Calculated properties

At the r2SCAN+U level, Y3VO8H3 (P21/m, No. 11) shows a principal component of the electric field gradient at the vanadium site of 11.7 ×10²¹ V/m², a quadrupole asymmetry parameter for vanadium of 0.06, a magnitude of the V quadrupole coupling constant of 14.7 MHz and a frequency of the uppermost V NQR line of 3.14 MHz. According to r²SCAN, Y3LaP4 (Cmmm, No. 65) has a principal component of the electric field gradient at the lanthanum site of 0.10 ×10²¹ V/m², a quadrupole asymmetry parameter for lanthanum of 0.40, a magnitude of the La quadrupole coupling constant of 0.476 MHz and a frequency of the uppermost La NQR line of 0.100 MHz. At the r²SCAN level, Zn2KRb3F9 (P-3m1, No. 164) shows a principal component of the electric field gradient at the potassium site of -2.81 ×10²¹ V/m², a quadrupole asymmetry parameter for potassium of 0.00, a magnitude of the K quadrupole coupling constant of 4.10 MHz, a frequency of the uppermost K NQR line of 2.05 MHz, a principal component of the electric field gradient at the zinc site of 1.11 ×10²¹ V/m² and a quadrupole asymmetry parameter for zinc of 0.00. At the r²SCAN level, Au6Ag (P4/mmm, No. 123) shows a principal component of the electric field gradient at the silver site of -0.64 ×10²¹ V/m² and a quadrupole asymmetry parameter for silver of 0.00. At the r2SCAN+rVV10 level, RbZnPS4 (P21/m) shows a principal component of the electric field gradient at the rubidium site of 1.29 ×10²¹ V/m², a quadrupole asymmetry parameter for rubidium of 0.61, a magnitude of the Rb quadrupole coupling constant of 4.17 MHz, a frequency of the uppermost Rb NQR line of 2.21 MHz, a principal component of the electric field gradient at the zinc site of -4.98 ×10²¹ V/m² and a quadrupole asymmetry parameter for zinc of 0.54. At the r2SCAN+rVV10 level, Rb8O3Cl2 (C2/m, No. 12) shows a principal component of the electric field gradient at the chlorine site of 0.42 ×10²¹ V/m², a quadrupole asymmetry parameter for chlorine of 0.56, a magnitude of the Cl quadrupole coupling constant of 0.820 MHz and a frequency of the uppermost Cl NQR line of 0.431 MHz. According to r2SCAN+rVV10, Pb3SbCl3 (P21/m, No. 11) has a principal component of the electric field gradient at the antimony site of -3.71 ×10²¹ V/m², a quadrupole asymmetry parameter for antimony of 0.76, a magnitude of the Sb quadrupole coupling constant of 48.7 MHz and a frequency of the uppermost Sb NQR line of 13.4 MHz. According to r2SCAN+rVV10, C10H8Br2Fe (P21, No. 4) has a principal component of the electric field gradient at the iron site of 12.2 ×10²¹ V/m² and a quadrupole asymmetry parameter for iron of 0.03. At the r²SCAN level, K4Zn2SnGe (Amm2) shows a principal component of the electric field gradient at the zinc site of -13.3 ×10²¹ V/m², a quadrupole asymmetry parameter for zinc of 0.26, a magnitude of the Zn quadrupole coupling constant of 39.3 MHz, a frequency of the uppermost Zn NQR line of 11.6 MHz, a principal component of the electric field gradient at the tin site of -2.11 ×10²¹ V/m² and a quadrupole asymmetry parameter for tin of 0.31. At the r2SCAN+rVV10 level, C6H5BrN2O2 (Pna21) shows a principal component of the electric field gradient at the bromine site of 76.0 ×10²¹ V/m², a quadrupole asymmetry parameter for bromine of 0.06, a magnitude of the Br quadrupole coupling constant of 568 MHz and a frequency of the uppermost Br NQR line of 284 MHz. According to r²SCAN, Sr2Ni2Zn3 (C2/m) has a principal component of the electric field gradient at the strontium site of -8.50 ×10²¹ V/m², a quadrupole asymmetry parameter for strontium of 0.58, a magnitude of the Sr quadrupole coupling constant of 62.7 MHz, a frequency of the uppermost Sr NQR line of 10.2 MHz, a principal component of the electric field gradient at the nickel site of 4.29 ×10²¹ V/m² and a quadrupole asymmetry parameter for nickel of 0.68. According to r²SCAN, MnNdGe (P4/nmm, No. 129) has a principal component of the electric field gradient at the manganese site of 0.10 ×10²¹ V/m², a quadrupole asymmetry parameter for manganese of 0.00, a magnitude of the Mn quadrupole coupling constant of 0.762 MHz, a frequency of the uppermost Mn NQR line of 0.229 MHz, a principal component of the electric field gradient at the germanium site of 1.91 ×10²¹ V/m² and a quadrupole asymmetry parameter for germanium of 0.00. At the r²SCAN level, Al2CoLa8 (C2/m, No. 12) shows a principal component of the electric field gradient at the cobalt site of 9.26 ×10²¹ V/m², a quadrupole asymmetry parameter for cobalt of 0.30, a magnitude of the Co quadrupole coupling constant of 94.1 MHz, a frequency of the uppermost Co NQR line of 20.0 MHz, a principal component of the electric field gradient at the aluminum site of -1.14 ×10²¹ V/m² and a quadrupole asymmetry parameter for aluminum of 0.79. According to r²SCAN, CrMo (Imma, No. 74) has a principal component of the electric field gradient at the molybdenum site of 1.76 ×10²¹ V/m², a quadrupole asymmetry parameter for molybdenum of 0.82, a magnitude of the Mo quadrupole coupling constant of 0.935 MHz, a frequency of the uppermost Mo NQR line of 0.255 MHz, a principal component of the electric field gradient at the chromium site of 1.16 ×10²¹ V/m² and a quadrupole asymmetry parameter for chromium of 0.86. At the r2SCAN+rVV10 level, C13H19NO7 (P21, No. 4) shows a principal component of the electric field gradient at the nitrogen site of -5.39 ×10²¹ V/m², a quadrupole asymmetry parameter for nitrogen of 0.08, a magnitude of the N quadrupole coupling constant of 2.66 MHz and a frequency of the uppermost N NQR line of 2.05 MHz. According to r²SCAN, ScHf2ZnN (P4/mmm) has a principal component of the electric field gradient at the nitrogen site of 0.37 ×10²¹ V/m², a quadrupole asymmetry parameter for nitrogen of 0.00, a magnitude of the N quadrupole coupling constant of 0.183 MHz and a frequency of the uppermost N NQR line of 0.137 MHz. At the r²SCAN level, TiZrCS (P63mc, No. 186) shows a principal component of the electric field gradient at the zirconium site of 0.67 ×10²¹ V/m², a quadrupole asymmetry parameter for zirconium of 0.00, a magnitude of the Zr quadrupole coupling constant of 2.84 MHz, a frequency of the uppermost Zr NQR line of 0.852 MHz, a principal component of the electric field gradient at the titanium site of 0.39 ×10²¹ V/m² and a quadrupole asymmetry parameter for titanium of 0.00. According to r²SCAN, Y2ScMg (P4/mmm) has a principal component of the electric field gradient at the magnesium site of -0.43 ×10²¹ V/m², a quadrupole asymmetry parameter for magnesium of 0.00, a magnitude of the Mg quadrupole coupling constant of 2.07 MHz and a frequency of the uppermost Mg NQR line of 0.622 MHz. According to r²SCAN, Al5CuV6 (Immm, No. 71) has a principal component of the electric field gradient at the copper site of -3.98 ×10²¹ V/m², a quadrupole asymmetry parameter for copper of 0.22, a magnitude of the Cu quadrupole coupling constant of 21.2 MHz and a frequency of the uppermost Cu NQR line of 10.7 MHz. According to r²SCAN, GaPd2La2 (P4/mbm, No. 127) has a principal component of the electric field gradient at the lanthanum site of -3.33 ×10²¹ V/m², a quadrupole asymmetry parameter for lanthanum of 0.62, a magnitude of the La quadrupole coupling constant of 16.6 MHz, a frequency of the uppermost La NQR line of 3.41 MHz, a principal component of the electric field gradient at the palladium site of 12.6 ×10²¹ V/m² and a quadrupole asymmetry parameter for palladium of 0.62. At the r2SCAN+U level, Cu2Mn3VP6O24 (P1, No. 1) shows a principal component of the electric field gradient at the vanadium site of 6.42 ×10²¹ V/m², a quadrupole asymmetry parameter for vanadium of 0.99, a magnitude of the V quadrupole coupling constant of 8.07 MHz and a frequency of the uppermost V NQR line of 1.55 MHz. According to r2SCAN+rVV10, In2NaKCl8 (I-4, No. 82) has a principal component of the electric field gradient at the potassium site of 0.024 ×10²¹ V/m², a quadrupole asymmetry parameter for potassium of 0.00, a magnitude of the K quadrupole coupling constant of 0.036 MHz, a frequency of the uppermost K NQR line of 0.018 MHz, a principal component of the electric field gradient at the sodium site of 0.135 ×10²¹ V/m² and a quadrupole asymmetry parameter for sodium of 0.00. According to r2SCAN+rVV10, CdN2H6Br2 (C2/m, No. 12) has a principal component of the electric field gradient at the bromine site of -11.2 ×10²¹ V/m², a quadrupole asymmetry parameter for bromine of 0.23, a magnitude of the Br quadrupole coupling constant of 83.5 MHz and a frequency of the uppermost Br NQR line of 42.1 MHz. At the r2SCAN+rVV10 level, RhI2Br (C2/m, No. 12) shows a principal component of the electric field gradient at the bromine site of -38.1 ×10²¹ V/m², a quadrupole asymmetry parameter for bromine of 0.30, a magnitude of the Br quadrupole coupling constant of 284 MHz and a frequency of the uppermost Br NQR line of 144 MHz. According to r²SCAN, Ru3VY2 (Cmmm, No. 65) has a principal component of the electric field gradient at the vanadium site of -0.82 ×10²¹ V/m², a quadrupole asymmetry parameter for vanadium of 0.59, a magnitude of the V quadrupole coupling constant of 1.03 MHz and a frequency of the uppermost V NQR line of 0.212 MHz. At the r²SCAN level, TiInCu3S4 (P21/m, No. 11) shows a principal component of the electric field gradient at the indium site of -5.59 ×10²¹ V/m², a quadrupole asymmetry parameter for indium of 0.39, a magnitude of the In quadrupole coupling constant of 104 MHz, a frequency of the uppermost In NQR line of 17.2 MHz, a principal component of the electric field gradient at the titanium site of -2.13 ×10²¹ V/m² and a quadrupole asymmetry parameter for titanium of 0.10. According to r²SCAN, Ca(BH4)2 (P42/m) has a principal component of the electric field gradient at the calcium site of 1.72 ×10²¹ V/m², a quadrupole asymmetry parameter for calcium of 0.86, a magnitude of the Ca quadrupole coupling constant of 1.69 MHz, a frequency of the uppermost Ca NQR line of 0.334 MHz, a principal component of the electric field gradient at the boron site of -0.149 ×10²¹ V/m² and a quadrupole asymmetry parameter for boron of 0.17. At the r²SCAN level, NbTa2TiB4 (Pmm2, No. 25) shows a principal component of the electric field gradient at the titanium site of 1.20 ×10²¹ V/m², a quadrupole asymmetry parameter for titanium of 0.08, a magnitude of the Ti quadrupole coupling constant of 7.14 MHz, a frequency of the uppermost Ti NQR line of 1.53 MHz, a principal component of the electric field gradient at the niobium site of 3.00 ×10²¹ V/m² and a quadrupole asymmetry parameter for niobium of 0.99. According to r2SCAN+rVV10, PtBa2Li (R3m, No. 160) has a principal component of the electric field gradient at the lithium site of 0.20 ×10²¹ V/m², a quadrupole asymmetry parameter for lithium of 0.00, a magnitude of the Li quadrupole coupling constant of 0.194 MHz and a frequency of the uppermost Li NQR line of 0.097 MHz. According to r2SCAN+U, LiFeInF6 (P42nm) has a principal component of the electric field gradient at the lithium site of -0.068 ×10²¹ V/m², a quadrupole asymmetry parameter for lithium of 0.14, a magnitude of the Li quadrupole coupling constant of 0.066 MHz, a frequency of the uppermost Li NQR line of 0.033 MHz, a principal component of the electric field gradient at the iron site of 18.4 ×10²¹ V/m² and a quadrupole asymmetry parameter for iron of 0.22. At the r2SCAN+rVV10 level, CsRbGeSe2S (C2/m) shows a principal component of the electric field gradient at the sulfur site of 16.5 ×10²¹ V/m², a quadrupole asymmetry parameter for sulfur of 0.15, a magnitude of the S quadrupole coupling constant of 27.8 MHz and a frequency of the uppermost S NQR line of 13.9 MHz. According to r2SCAN+rVV10, (C6H4S4)(C6O2I4) (P-1, No. 2) has a principal component of the electric field gradient at the oxygen site of -15.7 ×10²¹ V/m², a quadrupole asymmetry parameter for oxygen of 0.15, a magnitude of the O quadrupole coupling constant of 9.71 MHz and a frequency of the uppermost O NQR line of 2.90 MHz.